Calculated properties

[r2SCAN+rVV10] Pm-3m ScAl3(100) on Fm-3m SrO(100): shortest interatomic distance across the interface = 1.82 Å, interfacial dipole energy = 3.15 eV
[r2SCAN+rVV10] cubic HoTe(100) on a cubic NaBr(100) substrate, lattice match 2: shortest interatomic distance across the interface = 3.54 Å, interfacial dipole energy = 0.0361 eV
[r2SCAN+rVV10] cubic CoSi2(111) on a cubic NaH(100) substrate: shortest interatomic distance across the interface = 1.65 Å, interfacial dipole energy = 3.22 eV
[r2SCAN+rVV10] cubic TiN(100) on a cubic SrO(100) substrate: shortest interatomic distance across the interface = 1.87 Å, interfacial dipole energy = 1.55 eV
[r2SCAN+rVV10] orthorhombic HfGe2(010) on a rhombohedral InF3(10-14) substrate, lattice match 2: shortest interatomic distance across the interface = 1.94 Å, interfacial dipole energy = -1.11 eV
[r2SCAN+rVV10] cubic FeCo(110) on a cubic SrTiO3(100) substrate, lattice match 2: shortest interatomic distance across the interface = 2.01 Å, interfacial dipole energy = 0.899 eV
[r2SCAN+rVV10] Pmmn Ag3Sn(100) on I41/amd GdVO4(110): shortest interatomic distance across the interface = 2.29 Å, interfacial dipole energy = -0.223 eV
[r2SCAN+rVV10] P42/mnm CrO2(100) on P42/mnm GeO2(100): shortest interatomic distance across the interface = 1.89 Å, interfacial dipole energy = -1.60 eV